{"formula": "2H-TaSe2", "sg": "P63/mmc", "xc": "r2SCAN+rVV10", "E_exf (no vdW term) [meV/Å^2]": 4.62}
{"formula": "yttrium telluride (YTe3)", "sg": "Cmcm, no. 63", "xc": "r2SCAN+rVV10", "E_exf (no vdW term) [meV/Å^2]": 5.9}
{"formula": "CdI2-type ZrTe2", "xc": "r2SCAN+D4", "E_exf (no vdW term) [meV/Å^2]": 6}
{"formula": "NiV2S4", "sg": "P-3m1", "xc": "r2SCAN+rVV10", "E_exf (no vdW term) [meV/Å^2]": 5.4}
{"formula": "mercury neptunium oxide (Hg2NpO4)", "sg": "C2/c, no. 15", "xc": "r2SCAN+rVV10", "E_exf (no vdW term) [meV/Å^2]": 13.6}